DFT results

Compound, System, Theory, Remark, Result
aqueous-phase rupture of the Si–O linkage by H2O in zirconium silicate modeled as the cluster SiF3-OZr(OH)3, "in neat water with 3 additional explicit waters, associative route", LC-ωPBE-D3(BJ)/SMD//B3LYP-D4, "this method missed its lab check; in ωB97M-V/SMD it lies below a neighboring minimum, so is no barrier from that side; includes the metal's uptake of water; the metal may hold too few waters; forms with a further bridge, which can be much lower, were left out", Gibbs free energy of the fourth transition state (H transfer) relative to the separated reactants at 25 °C -29.5 kJ mol⁻¹
interstitial H near the interface of amorphous Al2O3 on amorphous Si3N4, "0.5 Å into the amorphous Al2O3 from interface 2, bonded to 1 O at charge +1, bonded to 2 Al at charge -1", r2SCAN, "one site in one model; one charge is only metastable; the H stays a proton, with its electrons on the stack's own atoms; its depth differs with its charge; the same calculation in HSE06 missed its lab check", +1/0 trap level above the valence band edge of amorphous Si3N4 2.99 eV; 0/-1 trap level above the valence band edge of amorphous Si3N4 -0.74 eV
amorphous In-Ga-Zn oxide (In:Ga:Zn = 1:1:2), "Zn atom (bonded to 4 O; 3.20 Å from the defect) at interstitial H (charge -1; as H on metal; nearest metals Zn at 1.8 Å, Zn at 1.8 Å, Zn at 2.5 Å, Zn at 2.7 Å and In at 3.0 Å)", HSE06 on r2SCAN geometries, such values missed their lab check; a learned potential made the glass; usually not the lowest form at this charge, ⁶⁷Zn quadrupolar coupling constant C_Q 42.5 MHz
SiH2I2 adsorbate on F-modified α-cristobalite SiO2(101) (F: 4.9 nm⁻²), "adsorbed without dissociation, 0.61/nm²", r2SCAN+rVV10, -, minimum non-bonding separation of adsorbate I from surface Si 3.98 Å; largest Δd(I-Si) on adsorption 0.011 Å; largest Δd(Si-H) on adsorption -0.001 Å
CH3CH2I* → CH3CHI* + H* on Rh(111) precovered with 3.0 CH2CHCH2/nm², slab cell with a surface area of 1.01 nm², r2SCAN+rVV10//rev-vdW-DF2, "not checked against measurements; the layer rearranges into a higher form than its reference, and a lower one may exist; an adsorbed state may be short-lived; the slab's lower magnetic state isn't used", energy of reaction with all species adsorbed separately 0.08 eV
"rearranged form of amorphous HfO2 with F, then modified (O replaced by 2 F: 3.3 per nm²)", "recoil ejection of HfF from the surface, surface-normal impulse toward the vacuum on all of HfF, linked to the slab by 6 Hf–F bonds, its Hf located 1.82 Å below the uppermost atom, 1.19 nm² cell at 0 K", r2SCAN, a learned potential made the glass, mean length of its Hf-F bonds to the surface before the kick 2.11 Å; intragroup Hf-F bond length before the kick 1.86 Å; pre-recoil total Bader charge of the fragment 2.17 e; Bader charge on the kicked Hf atom before the kick 2.81 e; pre-recoil average Bader net charge of the fluorine atoms bonded to it -0.74 e
H diffusion along the coincidence interface of Ir(111) with TiN(001), "matched at 16:11 surface cells, rotated by 4.3°, TiN strained by 3.6% and 0.3%", r2SCAN, this method missed its lab check; an idealized interface, relative stability of substitutional H (energy above the lowest-energy H state there) 0.79 eV; E(H_i) − E(most stable H state there) 0.00 eV
α-GaN, "Re substitutional on Ga, charge +3, spin 1/2, about Cs symmetry, nucleus: Ga with 4 N at 1.91 to 2.08 Å, 3.25 Å from the atom with the most spin, mean of 2 alike", r2SCAN on HSE06 geometries, the isotropic part lacks core polarization; in a test radical the isotropic part was over 25% off the all-electron value, A_iso(⁶⁹Ga) 75.0 MHz; axial hyperfine coupling constant b of ⁶⁹Ga (with A∥ = a + 2b) 6.18 MHz
rock salt Zn0.67Mg0.33O with Si on 4.17% of the cation sites and compensating vacancies on 4.17% of the cation sites, "stress-free, one quasi-random Zn28Mg16Si2O48 cell", r2SCAN+rVV10, this method missed its lab check, energy relative to the wurtzite phase -17.5 meV per formula unit
amorphous indium gallium oxide with an atomic In:Ga ratio of 2:1, "O atom (bonded to 3 In and 1 Ga; 3.87 Å from the defect) at interstitial H (charge +1; as a hydroxyl; nearest metals In at 2.5 Å, In at 2.5 Å, In at 2.8 Å, In at 3.0 Å and In at 3.1 Å)", r2SCAN, such values missed their lab check; a learned potential made the glass, nuclear quadrupole coupling constant C_Q of ¹⁷O 1.59 MHz; quadrupolar asymmetry 0.60
the gas-phase addition Nb((CH3)3CN)(N(CH3)2)3 + BCl3 → Nb(BCl2NC(CH3)3)(N(CH3)2)3Cl, -, ωB97X-D3(BJ), "a species has a lower, rearranged form", Nb Hirshfeld charge (product) 0.81 e; B Hirshfeld charge (product) 0.14 e
a-In–Ga–Zn–O with cation ratio In:Ga:Zn = 2:1:1, "H atom (neighbours Zn at 1.67 Å (which has 3 O), In at 1.83 Å (4 O); nearest O at 2.32 and 2.72 Å) at an O vacancy with one H 3.4 Å away (charge 0; as H on metal; the missing O was bonded to 3 In and 1 Zn; the metals nearest to the vacant site are Ga at 1.7 Å, In at 1.8 Å, In at 2.3 Å, Zn at 2.9 Å and In at 3.6 Å)", LAK on r2SCAN geometries, not checked against measurements; a learned potential made the glass; this form is never the stable one in HSE06, isotropic hyperfine coupling a_iso(¹H) 8.5 MHz; smallest-magnitude principal value of the ¹H hyperfine tensor 7.0 MHz; principal ¹H hyperfine coupling constant of intermediate magnitude 7.7 MHz; ¹H A-tensor principal value (largest by absolute value) 10.9 MHz